Calculated properties

| Crystal | Space group | Functional | Remark | Result |
|---|---|---|---|---|
| Li6Cl4IBr | Cmmm | DFT (LDA) | - | ΔH_f -1.98 eV/atom |
| C3 Nb1 Ta2 | C2/m | PET-OMAD-S (machine-learned potential) | without LO-TO splitting | highest Γ-point phonon frequency 691 cm⁻¹ |